DFT results

We ran scalar-relativistic r2SCAN on a single gas-phase pair of neutral Ne and Lu atoms (lowest electronic state found) and found that its HOMO level at 3.25 Å separation is -2.59 eV. We ran scalar-relativistic r2SCAN on a single gas-phase pair of neutral Zr and Bi atoms (lowest electronic state found) and found that its HOMO level at 2.4 Å separation is -4.40 eV. We ran scalar-relativistic r2SCAN on a single gas-phase pair of neutral P and As atoms (lowest electronic state found) and found that its HOMO level at 0.2 Å separation is -4.01 eV, its HOMO level at 0.25 Å separation is -3.71 eV, its HOMO level at 0.3 Å separation is -3.74 eV, its HOMO level at 0.35 Å separation is -3.41 eV, its HOMO level at 0.4 Å separation is -4.10 eV and its HOMO level at 0.45 Å separation is -3.21 eV. When a single gas-phase pair of neutral Co and Kr atoms (lowest electronic state found) is calculated with scalar-relativistic r2SCAN, the HOMO level at 2 Å separation is -3.83 eV, the HOMO level at 2.2 Å separation is -4.06 eV, the HOMO level at 2.4 Å separation is -4.00 eV, the HOMO level at 2.6 Å separation is -3.94 eV and the HOMO level at 2.8 Å separation is -3.95 eV. We ran scalar-relativistic r2SCAN on an isolated pair of neutral He and Ru atoms (lowest electronic state found) and found that its HOMO level at 2.2 Å separation is -4.26 eV, its HOMO level at 2.4 Å separation is -4.24 eV, its HOMO level at 2.6 Å separation is -4.24 eV, its HOMO level at 2.8 Å separation is -4.25 eV and its HOMO level at 3 Å separation is -4.26 eV. When a single gas-phase pair of neutral O and Os atoms (lowest electronic state found) is calculated with scalar-relativistic r2SCAN, the HOMO level at 1.1 Å separation is -5.15 eV, the HOMO level at 1.2 Å separation is -5.42 eV, the HOMO level at 1.3 Å separation is -5.52 eV, the HOMO level at 1.4 Å separation is -5.54 eV and the HOMO level at 1.5 Å separation is -5.57 eV. When a single gas-phase pair of neutral Mg and Re atoms (lowest electronic state found) is calculated with scalar-relativistic r2SCAN, the HOMO level at 1.2 Å separation is -3.60 eV, the HOMO level at 1.3 Å separation is -3.33 eV, the HOMO level at 1.4 Å separation is -3.73 eV, the HOMO level at 1.5 Å separation is -4.00 eV, the HOMO level at 1.6 Å separation is -4.36 eV and the HOMO level at 1.8 Å separation is -3.89 eV. When a single gas-phase pair of neutral Te and Tl atoms (lowest electronic state found) is calculated with scalar-relativistic r2SCAN, the HOMO level at 0.9 Å separation is -2.55 eV, the HOMO level at 1 Å separation is -2.30 eV, the HOMO level at 1.1 Å separation is -2.59 eV, the HOMO level at 1.2 Å separation is -3.03 eV, the HOMO level at 1.3 Å separation is -3.48 eV and the HOMO level at 1.4 Å separation is -3.87 eV. We ran scalar-relativistic r2SCAN on an isolated pair of neutral Mo and Re atoms (lowest electronic state found) and found that its HOMO level at 1.4 Å separation is -3.53 eV, its HOMO level at 1.5 Å separation is -3.58 eV, its HOMO level at 1.6 Å separation is -3.55 eV, its HOMO level at 1.8 Å separation is -3.60 eV and its HOMO level at 2 Å separation is -3.84 eV. When an isolated neutral Xe–Xe atom pair (lowest electronic state found) is calculated with scalar-relativistic r2SCAN, the HOMO level at 3.75 Å separation is -8.02 eV and the HOMO level at 4 Å separation is -8.20 eV. We ran scalar-relativistic r2SCAN on a single gas-phase pair of neutral Ru and Pt atoms (lowest electronic state found) and found that its HOMO level at 0.4 Å separation is -3.82 eV, its HOMO level at 0.45 Å separation is -4.00 eV, its HOMO level at 0.5 Å separation is -3.75 eV, its HOMO level at 0.6 Å separation is -3.85 eV, its HOMO level at 0.7 Å separation is -4.14 eV and its HOMO level at 0.8 Å separation is -3.80 eV. When a single gas-phase pair of neutral Co and Ir atoms (lowest electronic state found) is calculated with scalar-relativistic r2SCAN, the HOMO level at 0.8 Å separation is -4.73 eV, the HOMO level at 0.9 Å separation is -4.63 eV, the HOMO level at 1 Å separation is -4.48 eV, the HOMO level at 1.1 Å separation is -4.26 eV, the HOMO level at 1.2 Å separation is -4.33 eV and the HOMO level at 1.3 Å separation is -4.26 eV.